Simulation summary

| compound | symmetry | case | functional | remark | result |
|---|---|---|---|---|---|
| Mg2AgInSe4 | I-42m, no. 121 | at 3 GPa | GGA-PBEsol | doubtful | static dielectric constant ε0 8.9 |
| ordered Sn0.5Ge0.5S | Pm, no. 6 | - | HSE | - | calculated lowest direct bandgap 1.160 eV |